When a surface Co atom (bonded to 7 Si, and to Cl of the adsorbate; 0.5 Å below the adsorbate-free surface's top heavy atom) beside reacted WCl5 (split into Cl2W (on Co and Si), 2 × Cl (on Si) and Cl (on Co and Si)) on adsorbate-free CoSi2(111) cut to expose an intact Si-Co-Si sandwich layer (coverage 0.91 per nm²) is calculated with r²SCAN+rVV10 (remark: other products may be lower), the length of the shortest cobalt–silicon bond is 2.26 Å, the max. Co-Si bond distance is 2.38 Å and the bond length between surface Co and adsorbate Cl is 2.37 Å.